DFT results

TaWMo2Si8 (Pmmm) | DFT-HSE06 | energy of formation: -0.47 eV/atom
Ir3SnPb2 intermetallic (R32) | DFT-PBEsol | energy of formation: 0.13 eV/atom